Compound & Symmetry & System & Theory & Remark & Result \\
\hline
4H-silicon carbide & P63mc & substitutional La impurity at the C site (La_{C}), 4H phase, 1×10²⁰ cm⁻³ of off-center La_C(h) in the -1 charge state, without electron-phonon scattering & HSE06 (partly with r2SCAN force constants) + T-matrix and Boltzmann transport & the same calculation in r2SCAN missed its lab check on dopants that give free carriers; from a small supercell, whose images affect the defect strongly & avg. phonon-defect scattering rate (ΔM only, f = 2 THz) 2.0 ns⁻¹; avg. phonon-defect scattering rate (ΔM only, f = 3 THz) 18 ns⁻¹; avg. phonon-defect scattering rate (ΔM only, f = 4 THz) 170 ns⁻¹; avg. phonon-defect scattering rate (ΔM only, f = 6 THz) 220 ns⁻¹; avg. phonon-defect scattering rate (ΔM only, f = 8 THz) 73 ns⁻¹; avg. phonon-defect scattering rate (ΔM only, f = 12 THz) 77 ns⁻¹ \\
zinc-blende GaAs & F-43m & Ta on Ga's site, neutral, 2 unpaired electrons, 1e20 defects/cm³ & PBEsol (partly with r2SCAN force constants) + T-matrix and Boltzmann transport & the same calculation in r2SCAN missed its lab check; leaves out scattering by the defect's spin or reorientation; from a small supercell, whose images affect the defect strongly & avg. phonon-defect scattering rate (ΔM only, f = 0.5 THz) 0.038 ns⁻¹; avg. phonon-defect scattering rate (ΔM only, f = 1 THz) 1.2 ns⁻¹; avg. phonon-defect scattering rate (ΔM only, f = 1.5 THz) 34 ns⁻¹; avg. phonon-defect scattering rate (ΔM only, f = 2 THz) 39 ns⁻¹; avg. phonon-defect scattering rate (ΔM only, f = 3 THz) 21 ns⁻¹; avg. phonon-defect scattering rate (ΔM only, f = 4 THz) 12 ns⁻¹ \\
ZnInGaO4 & R3m & Nb on In's site, ordered model, charge +2, no free-carrier scattering, 1e20 defects/cm³ & PBEsol (partly with r2SCAN force constants) + T-matrix and Boltzmann transport & the same calculation in r2SCAN missed its lab check on dopants that give free carriers; the change in the bonds probably reaches beyond the atoms calculated; the real, disordered material conducts heat much less well & avg. phonon-defect scattering rate (ΔM only, f = 0.5 THz) 0.00060 ns⁻¹; avg. phonon-defect scattering rate (ΔM only, f = 1 THz) 0.0095 ns⁻¹; avg. phonon-defect scattering rate (ΔM only, f = 1.5 THz) 0.056 ns⁻¹; avg. phonon-defect scattering rate (ΔM only, f = 2 THz) 0.16 ns⁻¹; avg. phonon-defect scattering rate (ΔM only, f = 3 THz) 11 ns⁻¹; avg. phonon-defect scattering rate (ΔM only, f = 4 THz) 4.3 ns⁻¹ \\
zinc blende Ge0.5Si0.5 & F-43m & substitutional Zr impurity at the Si site (Zr_{Si}), ordered structure, neutral charge state, off-center Zr, defect concentration 1×10²⁰ cm⁻³ & r2SCAN + T-matrix and Boltzmann transport & this method missed its lab check; the real, disordered material conducts heat much less well & avg. phonon-defect scattering rate (ΔM only, f = 0.5 THz) 0.0075 ns⁻¹; avg. phonon-defect scattering rate (ΔM only, f = 1 THz) 0.14 ns⁻¹; avg. phonon-defect scattering rate (ΔM only, f = 1.5 THz) 0.97 ns⁻¹; avg. phonon-defect scattering rate (ΔM only, f = 2 THz) 5.9 ns⁻¹; avg. phonon-defect scattering rate (ΔM only, f = 3 THz) 37 ns⁻¹; avg. phonon-defect scattering rate (ΔM only, f = 4 THz) 17 ns⁻¹ \\
β-gallium oxide & C2/m & substitutional Al impurity at the Ga site (Al_{Ga}), 1 × 10²⁰ charge-neutral defects per cm³ on tetrahedral gallium sites & PBEsol (partly with r2SCAN force constants) + T-matrix and Boltzmann transport & the same calculation in r2SCAN missed its lab check; the longest shear waves are probably too slow & avg. phonon-defect scattering rate (ΔM only, f = 1 THz) 0.033 ns⁻¹ \\